Computed values

According to transition-state theory on rev-vdW-DF2//r²SCAN+rVV10 (no better than guessing on published processes), the initial uptake of HfCl4 after the inhibitor acetylacetone (enol) (100 Pa; a layer with a one-molecule gap in each cell wherever it stays) on clean TiN(100) vs. a-SiO2 with 4.1 OH/nm² (precursor supplied at 10 Pa) (remark: this method missed its lab check on sticking probabilities; first steps on ideal surfaces, not a film's selectivity; one patch of a glass that a learned potential made; the slab has a lower form; this approach missed its lab check on selectivity; uptake on TiN(100) is rough) has a base-10 logarithm of the TiN(100)-to-SiO2 uptake rate ratio at 150 °C of 0.1, a base-10 logarithm of the TiN(100)-to-SiO2 uptake rate ratio at 250 °C of 0.4 and a base-10 logarithm of the TiN(100)-to-SiO2 uptake rate ratio at 350 °C of 0.8.